Formula	Space group	System	Functional	Local magnetic moment on Ag [μB]
cubic nickel	Fm-3m, cubic	silver impurity atom on the (111) facet, substitutional Ag in the Ni edge row of a close-packed step (type B, triangular microfacet), Ag–Ag spacing 7.3 Å along the step, unreconstructed vicinal (332) with 11.3 Å terraces	RPBE on rescaled PBEsol geometries	0.0